DFT results

[r2SCAN+U] monoclinic Ga2Mn3O8 [C2/m, #12]: one-dimensional rms displacement of Mn atoms at 0 K = 0.038 Å, one-dimensional rms displacement of Ga atoms at 0 K = 0.037 Å, one-dimensional rms displacement of O atoms at 0 K = 0.052 Å
[HSE06 + SOC] monoclinic MoO2Br2 (molybdenum dioxydibromide) [Cc, #9], holes in the valence band: peak relaxation-time-normalized power factor at 300 K with S at least 100 μV K⁻¹ in absolute value = 11 ×10¹⁰ W/(m K² s)
[r²SCAN] tetragonal ordered Mg0.5Cd0.5S [I-42d, #122], T = 300 K: median mean free path of heat-carrying phonons = 230 nm, median group speed of heat-conducting phonon modes = 2.4 km s⁻¹, median lifetime of the phonons responsible for heat conduction = 100 ps
[r²SCAN] NaNd2RuO6 [P21/c], at 300 K: lattice contribution to the thermal conductivity = 3.1 W/(m K), isotope-pure lattice thermal conductivity (LTC) = 3.1 W/(m K), κL at 100 nm grain size = 2.2 W/(m K), thermal diffusivity α (lattice only) = 1.2 mm²/s, CV per unit volume = 2.56 MJ/(m³ K), anharmonic linewidth/frequency (heat-capacity-weighted, %) = 3.0
[r²SCAN] Ba2P2TeO9 [P-1]: formation energy per atom = -2.61 eV/atom
[r2SCAN + SOC] tetragonal GaZn2AgTe4 [I-42m, #121], holes in the valence band: S at carrier concentration 1e+18 cm⁻³ and T = 300 K = 448 μV K⁻¹, S at carrier concentration 1e+19 cm⁻³ and T = 300 K = 258 μV K⁻¹, S at carrier concentration 1e+20 cm⁻³ and T = 300 K = 101 μV K⁻¹, S at carrier concentration 1e+21 cm⁻³ and T = 300 K = 32 μV K⁻¹
[r²SCAN] trigonal AlInTeO6 [P-31c, #163]: largest ωLO among the polar modes = 786 1/cm
[r2SCAN+rVV10] Cu2HgSnTe3S [Cm]: volume per atom = 27.4 A^3/atom